Crystal & Space group & Theory & Lowest optical phonon at the zone centre (negative if imaginary) [cm⁻¹] \\
\hline
Ga$_2$NiP$_3$ & Cm & PET-OMat-S (machine-learned potential) & 68.17 \\